Crystal & Space group & Method & Result & experiment \\
\hline
MgZr$_{2}$N & R$\bar{3}$m & r2SCAN & E$_{surf}$ for the lowest-energy termination of the most easily formed face 0.67 J m⁻²; work function of the most stable termination of the lowest-energy surface 3.97 eV & - \\
BaYHO$_{2}$ & P3$_{2}$21 & r2SCAN & shear modulus 45 GPa; E-modulus 115 GPa & - \\
WC & P63/mmc & r2SCAN & theoretical density 15.90 g cm⁻³; cohesive energy 7.73 eV per atom; total DOS at the Fermi energy 0.217 per eV per atom & WC (P-6m2): density = 15.8 g/cm³ (297 K, approximate), cohesive energy = 376 kcal/mol \\
Sr$_{3}$Th$_{2}$Sn$_{2}$As$_{6}$ & R$\bar{3}$m & r2SCAN+rVV10 & shear modulus 39 GPa; E-modulus 96 GPa & - \\